Computed values

amorphous InGaZnO4 (a-InGaZnO4), O atom (of a hydroxyl; neighbours Zn at 2.02 Å (which has 5 O), Zn at 2.08 Å (4 O), In at 2.39 Å (6 O); H at 0.979 Å; 0.98 Å from the defect) at interstitial H (charge +1; as a hydroxyl; nearest metals Zn at 2.4 Å, Zn at 2.5 Å, Zn at 2.5 Å, In at 2.7 Å and Ga at 2.9 Å) | LAK with a full core hole on r2SCAN geometries (remark: such values missed their lab check; a learned potential made the glass) | shift of the onset of the O K-edge absorption (relative to the same atom without the defect) 2.04 eV | shift of the centroid of the O K-edge absorption (relative to the same atom without the defect) 0.84 eV
amorphous In-Zn oxide (In:Zn = 1:3), O atom (of a hydroxyl; neighbours Zn at 1.98 Å (which has 4 O), Zn at 2.05 Å (4 O), Zn at 2.21 Å (4 O); H at 0.969 Å; 0.97 Å from the defect) at interstitial H (charge +1; as a hydroxyl; nearest metals Zn at 2.4 Å, Zn at 2.4 Å, Zn at 2.5 Å, Zn at 2.9 Å and Zn at 2.9 Å) | r2SCAN with half a core hole (remark: such values missed their lab check; a learned potential made the glass) | shift of the onset of the O K-edge absorption (relative to the same atom without the defect) 2.38 eV | shift of the centroid of the O K-edge absorption (relative to the same atom without the defect) 1.03 eV
amorphous In-Ga-Zn oxide (In:Ga:Zn = 5:1:3), O atom (of a hydroxyl; neighbours Ga at 1.90 Å (which has 4 O), Zn at 1.99 Å (4 O); H at 0.966 Å; 0.97 Å from the defect) at interstitial H (charge +1; as a hydroxyl; nearest metals Ga at 2.4 Å, Zn at 2.5 Å, Zn at 2.6 Å, Zn at 3.1 Å and Ga at 3.2 Å) | LAK with a full core hole on r2SCAN geometries (remark: such values missed their lab check; a learned potential made the glass; includes a lasting rearrangement of the glass) | shift of the onset of the O K-edge absorption (relative to the same atom without the defect) 1.47 eV | shift of the centroid of the O K-edge absorption (relative to the same atom without the defect) 0.84 eV